First-principles data

r2SCAN+D4 run on Po2TeSe6(20-1) slab (C2/m) finished: surface energy = 0.1 J/m²
r2SCAN+rVV10 run on PbLaSe3 (P21/c), (100) surface finished: ionization energy = 4.8 eV
r2SCAN+rVV10 run on HgGeSb2 (I-42d), (100) surface finished: surface energy = 0.6 J/m²
r²SCAN run on radium ruthenium oxide Ra2Ru2O7 (R-3m) finished: volume = 15 Å³ per atom